Calculated properties

crystal & case & method & remark & result \\
\hline
a free-standing (111) film of 5 cation layers cut from polar orthorhombic (Pca21) ZrO2 & polar axis c, with 1 × (F⁻ added on the positive face and O replaced by F on the negative face) per 46 Å² cell & r²SCAN+rVV10 & not checked against measurements & mean bond length of F bound to 2 cations (at the polarization's negative face) 2.19 Å; mean Bader charge of F bound to 2 cations (at the polarization's negative face) -0.79 e; mean bond length of O bound to 2 cations (at the polarization's negative face) 2.00 Å; mean Bader charge of O bound to 2 cations (at the polarization's negative face) -1.27 e; mean bond length of O bound to 3 cations (at the polarization's negative face) 2.16 Å; mean Bader charge of O bound to 3 cations (at the polarization's negative face) -1.33 e \\
freestanding HfO$_{2}$ membrane with (001) faces and 6 cation layers, derived from the polar oIII polymorph (Pca2_1) & polar c axis, 2 O replaced by 2 F apiece on each surface per 26 Å² cell, faces labeled by the as-cut polarization & r²SCAN+rVV10 & not checked against measurements; the film left that phase as it relaxed, and what it became depends on the search & mean bond length of F bound to 2 cations (at the polarization's positive face) 2.10 Å; mean Bader charge of F bound to 2 cations (at the polarization's positive face) -0.74 e; mean bond length of O bound to 3 cations (at the polarization's positive face) 2.06 Å; mean Bader charge of O bound to 3 cations (at the polarization's positive face) -1.28 e \\